First-principles data

crystal & space group & case & theory & remark & electron affinity [eV] \\
\hline
Pb$_{3}$SSe$_{2}$ & P2$_{1}$/m & (100) facet, 14.8 Å film & HSEsol & - & 4.0 \\
Cd5SSeTe3 & R3m & (11-20) surface, 4.4 Å film & DFT-HSE06 & - & 3.3 \\
Al2GaB3N6 & P31m & (10-10) surface, 4.3 Å film & DFT-PBEsol & - & 3.2 \\
Cu2SnSSe2 & Cmc21 & (110) surface, 5.9 Å film & optPBE-vdW & - & 4.7 \\
CuAsO$_{4}$ & I4$_{1}$md & (110) facet, 4.5 Å film & PBEsol+U & - & 7.3 \\
ordered WS$_{1.5}$Se$_{0.5}$ & Pc & atomically thin sheet, 1 layer & r2SCAN+D3(BJ) & doubtful & 3.6 \\
SrHI & - & $\mathrm{S_{I}}$ defect in a sheet, 1 in 8 & DFT-HSE06 & doubtful & 5.6 \\
RbKS & Pnma & (010) facet, 9.9 Å film & N12-SX & - & 1.0 \\
GaAlNAs & Pmn2$_{1}$ & (100) facet, 5.2 Å film & mBEEF & - & 4.2 \\
Sc$_{2}$InN$_{3}$ & P4/nmm & (100) facet, 9.6 Å film & TASK & - & 2.7 \\
CsKO & C2/m & (001) facet, 20.3 Å film & GAM & - & 1.6 \\
Cd$_{2}$HgSSe$_{2}$ & P3m1 & (11$\bar{2}$0) facet, 4.3 Å film & DFT (LDA) & - & 4.0 \\